Simulation summary

Mg2CoO4 (Fd-3m) | DFT (r2SCAN) | paramagnetic Curie–Weiss temperature -338 K
Cu₂(PO₄)(OH) (P2₁/c, No. 14) | r2SCAN+U | paramagnetic Curie–Weiss temperature -48 K
Y₂CrTiO₆ (P2₁/c, No. 14) | r2SCAN+U | paramagnetic Curie–Weiss temperature -21 K
Sr3CuMnO6 (C2/c) | r2SCAN+U | paramagnetic Curie–Weiss temperature -25 K